Computed values

| crystal | space group | system | method | migration barrier in all three directions [eV] |
|---|---|---|---|---|
| Bi2O3 | P-421c | O migration by the vacancy mechanism, charge: -2, path: the easiest that leads in all three directions | r2SCAN on a learned potential's paths | 0.79 |
| LaSiP3 | P21/c, #14 | La vacancy (V(La)) diffusion, ion charge: 3, path: the easiest that leads in all three directions | r2SCAN on a learned potential's paths | 3.73 |
| silver nickel scandium fluoride Ag2NiScF7 | Imm2, #44 | Ag vacancy (V(Ag)) diffusion, ion charge: 1, path: the easiest that leads in all three directions | r2SCAN+U on a learned potential's paths | 0.46 |
| barium dysprosium copper oxide Ba2DyCu3O7 | Pmmm, #47 | O vacancy (V(O)) diffusion, path: the easiest that leads in all three directions | r2SCAN on a learned potential's paths | 2.07 |
| TiVN2 | P4/mmm | N migration by the vacancy mechanism, path: the easiest that leads in all three directions | r2SCAN on a learned potential's paths | 3.42 |
| lead zirconium titanium oxide Pb2ZrTiO6 | I4mm, #107 | Pb vacancy (V(Pb)) diffusion, ion charge: 2, path: the easiest that leads in all three directions | r2SCAN on a learned potential's paths | 3.53 |
| cubic BaTiO3 | - | Ba(i) migration, ion charge: 2, path: the easiest that leads in all three directions | r2SCAN on a learned potential's paths | 0.78 |
| AlTaO4 | Pbcn | Al migration by the vacancy mechanism, charge: 3, path: the easiest that leads in all three directions | r2SCAN on a learned potential's paths | 5.12 |